{"compound": "low-density amorphous structure of InGaZnO4 at 4.75 grams per cubic centimetre", "system": "Ga atom (bonded to 4 O; 2.46 Å from the defect) at two interstitial H from a split H2 (charge 0; as one H on metal and a hydroxyl; the metals nearest to either H are Zn at 1.6 Å, Ga at 2.5 Å, Zn at 2.5 Å, Ga at 3.2 Å and In at 3.7 Å)", "method": "HSE06 on r²SCAN geometries", "remark": "such values missed their lab check; a learned potential made the glass", "⁷¹Ga quadrupole coupling constant (C_Q) [MHz]": 20.4}
{"compound": "h-BN", "space_group": "P63/mmc", "system": "Mg on B's site next to interstitial H, at the measured lattice, charge +1, spin 1/2, about C1 symmetry, nucleus: N with 3 B at 1.44 to 1.45 Å, 2.42 Å from the atom with the most spin", "method": "r²SCAN on HSE06 geometries", "remark": "in a test radical the isotropic part was over 25% off the all-electron value", "a_iso(¹⁴N) [MHz]": 6.92, "¹⁴N anisotropic hyperfine constant b (A∥ = a + 2b) [MHz]": 2.59}
{"compound": "gold", "space_group": "Fm-3m", "system": "Be solute", "method": "r2SCAN", "remark": "this method missed its lab check on differences between solutes", "equilibrium Ea for diffusion via vacancies, from the ground-state site [eV]": 0.45}
{"compound": "Sr(C6H5O7)(OH)(H2O)4²⁻ (aq)", "system": "distorted square antiprismatic, singlet, ligand bound by 1 alcohol OH and 2 carboxyl O, protonated at coordinated alcohol O; ligand, in any protonation state: citrate", "method": "ωB97M-V/SMD//B3LYP-D4 with no outer waters", "IAO charge on Sr [e]": 1.78, "intrinsic atomic orbital charge on the citrate ligand [e]": -2.82, "⟨q_IAO⟩ of the H₂O ligands [e]": -0.06, "intrinsic atomic orbital (IAO) charge of the hydroxo ligand [e]": -0.72, "partial charge on the most positive H atom from intrinsic atomic orbital analysis [e]": 0.419}
{"compound": "lone Ni adatom on stepped Cu(111) at the B step (triangular microfacet)", "method": "PBEsol", "remark": "the same calculation in r2SCAN+rVV10 missed its lab check on metal adatoms", "adsorption energy at the base of the step, with respect to an isolated atom (negative means binding) [eV]": -4.532}
{"compound": "monoclinic zirconia", "system": "tantalum–magnesium defect pair (TaZr–MgZr), charge 0, spin 1/2, about C1 symmetry, nucleus: O with 3 Zr at 2.06 to 2.22 Å, 2.64 Å from the atom with the most spin", "method": "HSE06", "remark": "this charge is never the stable one", "isotropic ¹⁷O HFCC [MHz]": -14.5, "¹⁷O anisotropic hfi parameter (A∥ − a)/2 [MHz]": -10.6, "¹⁷O quadrupolar coupling constant CQ [MHz]": -1.40, "electric field gradient asymmetry parameter": 0.84, "spin density integrated over the atom's Voronoi cell [electrons]": 0.060, "s-orbital spin population in the atom's PAW sphere [electrons]": 0.002}
{"compound": "rutile tin dioxide", "space_group": "P4_2/mnm", "system": "nitrogen–nitrogen defect pair (NO–NO), charge +2, spin 1, about C1 symmetry, nucleus: Sn with 5 O at 2.01 to 2.06 Å and 1 N at 2.34 Å, 2.34 Å from the atom with the most spin", "method": "PBEsol on HSE06 geometries", "remark": "the isotropic part lacks core polarization", "isotropic component of the tin-119 hyperfine tensor [MHz]": -418, "¹¹⁹Sn dipolar hyperfine coupling T (A∥ = a_iso + 2T) [MHz]": -22.6}
{"compound": "4H-silicon carbide", "system": "magnesium–boron defect pair (MgSi–BSi), 4H polytype, charge 0, spin 3/2, on the quasi-cubic site of Si and the quasi-cubic site of Si, about C1 symmetry, nucleus: C with 3 Si at 1.85 to 1.87 Å and 1 Mg at 2.12 Å, 3.52 Å from the atom with the most spin, mean of 2 alike", "method": "HSE06", "remark": "the ground state is unsure", "A_iso(¹³C) [MHz]": 13.6, "dipolar ¹³C hyperfine coupling constant T (A∥ = a_iso + 2T) [MHz]": 14.2, "spin density integrated over the atom's Voronoi cell [electrons]": 0.459, "s-orbital spin population in the atom's PAW sphere [electrons]": 0.014, "local p-channel spin population (PAW-sphere projection) [electrons]": 0.251}
{"compound": "monoclinic hafnium oxide", "system": "tin-for-hafnium substitution (SnHf)", "method": "DD-RSH-CAM", "dNN(Sn–O) at q = 0 [Å]": 2.02, "Sn displacement from the ideal lattice site, charge state 0 [Å]": 0.05, "dNN(Sn–O) at q = -2 [Å]": 2.10, "Sn displacement from the ideal lattice site, charge state -2 [Å]": 0.16}
{"compound": "amorphous oxide of In and Ga in the atomic ratio 1:2", "system": "In atom (bonded to 6 O; to 5 O without the defect; 3.38 Å from the defect) at interstitial H (charge +1; as a hydroxyl; nearest metals Ga at 2.4 Å, In at 2.6 Å, Ga at 3.1 Å, Ga at 3.2 Å and In at 3.2 Å)", "method": "LAK on r²SCAN geometries", "remark": "such values missed their lab check, which had only other elements; a learned potential made the glass; includes a lasting rearrangement of the glass", "¹¹⁵In NQCC (C_Q) [MHz]": -158}
{"compound": "oxidation reaction of SiH(OH)2-GeH3 (cluster representation of SiGe) at its Si–Ge bond with the aqueous H2O2/F⁻ system", "system": "3 additional explicit water molecules, 1 M preassociated etchant, stepwise oxidation", "method": "ωB97M-V/SMD//B3LYP-D4", "remark": "this method missed its lab check", "Eel(reactant complex) − Eel(separated reactants) [kJ mol⁻¹]": -50.0, "electronic energy of transition state 1 (silicon–fluorine bond formation) referenced to the infinitely separated reactants [kJ mol⁻¹]": -25.7, "electronic energy of the first intermediate (adduct) relative to the separated reactants [kJ mol⁻¹]": -42.7, "TS2 electronic energy (Si-Ge bond breaks, vs. free reactants) [kJ mol⁻¹]": -30.7, "electronic energy change from the isolated reactants to the second intermediate (bond cleaved, center bearing a new group) [kJ mol⁻¹]": -59.3, "electronic energy of the third transition state relative to the separated reactants (Ge-O forms, O-O breaks and 2 H transfers) [kJ/mol]": -3.0}
{"compound": "gas-phase reaction Al(CH3CH(CH3)O)(CH3)2 + SiF(OSiH3)3 → Al(CH3CH(CH3)O)(CH3)F + Si(CH3)(OSiH3)3", "system": "second reactant: a molecular model of a fluoride; surface modeled: silica", "method": "transition-state theory with Eckart tunneling on r²SCAN-D4//ωB97X-D3(BJ)", "remark": "not checked against measurements; a lower saddle may exist", "log₁₀[k∞(100 °C)/(cm³ molec⁻¹ s⁻¹)]": -24.7, "log₁₀[k∞(200 °C)/(cm³ molec⁻¹ s⁻¹)]": -23.3, "log₁₀[k∞(300 °C)/(cm³ molec⁻¹ s⁻¹)]": -22.4, "log₁₀[k∞(400 °C)/(cm³ molec⁻¹ s⁻¹)]": -21.6}
{"compound": "protonolysis reaction Sn(CH3)4(g) + PH3(g) → Sn(CH3)3(PH2)(g) + CH4(g)", "method": "ωB97X-D3(BJ)", "S(TS) − S(separated reactants) at 298 K and 1 bar on the singlet spin surface [J/(mol K)]": -135.2, "zero-point energy correction to the activation enthalpy from separated reactants (singlet pathway) [kJ mol⁻¹]": -2.3}
{"compound": "Ni", "space_group": "Fm-3m", "system": "free-standing 1.73 nm thick (100) film, 10 atomic layers, 300 K, current along [011]", "method": "PBEsol", "remark": "not checked against measurements; a lower magnetic state may have been missed", "ballistic electrical conductance per unit width with a rigid -0.2 eV shift of the Fermi level [G₀/nm]": 34.5, "ballistic electrical conductance per unit width with a rigid -0.1 eV shift of the Fermi level [G₀/nm]": 34.9, "ballistic electrical conductance per unit width with a rigid +0.1 eV shift of the Fermi level [G₀/nm]": 35.6, "ballistic electrical conductance per unit width with a rigid +0.2 eV shift of the Fermi level [G₀/nm]": 30.6}
{"compound": "RhAl", "space_group": "Pm-3m", "system": "dissolved Re, rich limits set by the pure elements or spontaneous vacancies, ignoring other compounds", "method": "r2SCAN", "remark": "this method missed its lab check", "activation energy for Rh-vacancy-mediated diffusion at equilibrium under Rh-rich conditions, referenced to the most stable site [eV]": 6.49, "equilibrium Ea for Al-vacancy-assisted diffusion from the ground-state site, Rh-rich [eV]": 4.02, "equilibrium Ea for Rh-vacancy-assisted diffusion from the ground-state site, Al-rich [eV]": 4.71, "activation energy for Al-vacancy-mediated diffusion at equilibrium under Al-rich conditions, referenced to the most stable site [eV]": 9.37}
{"compound": "bare GaN(10-10)", "system": "C atom (bonded to 3 H and In; C-In 2.24 Å; one of 2 alike) of intact adsorbed InMe3, coverage 1.01 per nm²", "method": "HSE06 ΔSCF on r²SCAN+rVV10 geometries", "remark": "its lab check passed, but had no case like this; at best metastable, as a reacted form is lower", "BE(C 1s) relative to E_vac of the surface prior to adsorption (single-line experimental calibration) [eV]": 288.17}